Within DFT-PBE, Cs₂AuCl₄ in I4/mmm is found to have a volume of 34.1 Å³/atom.